Simulation summary

Formula & Space group & Theory & Remark & Highest phonon wavenumber at q = 0 (without LO–TO splitting) [cm^-1] \\
\hline
IrGe & P213 & DFT-HSE06 & without LO-TO splitting & 228 \\
cubic NbIrCuAl & F-43m & DFT-PBEsol & without LO-TO splitting & 284 \\